First-principles data

formula; system; method; remark; quadrupole coupling C_Q of ¹⁷O [MHz]; field-gradient asymmetry η
amorphous InGaZnO4 cooled from the melt at 270 K/ps; "O atom (neighbours Zn at 1.92 Å (which has 4 O), Ga at 1.99 Å (5 O), In at 2.05 Å (4 O), Zn at 2.14 Å (5 O); 1.76 Å from the defect) at an O vacancy (charge +2; the missing O was bonded to 2 In and 2 Zn; nearest metals Zn at 1.6 Å, Zn at 1.9 Å, In at 2.5 Å, In at 2.6 Å and Ga at 3.0 Å)"; r2SCAN; "such values missed their lab check; a learned potential made the glass; includes a lasting rearrangement of the glass"; -2.42; 0.40